Calculated properties

Mg<sub>4</sub>TiAg [P4/mmm, #123], constrained to the Mg<sub>4</sub>ScAg lattice | r2SCAN+rVV10 | DOS near E<sub>F</sub> (about ±0.2 eV) 0.623 states/eV per atom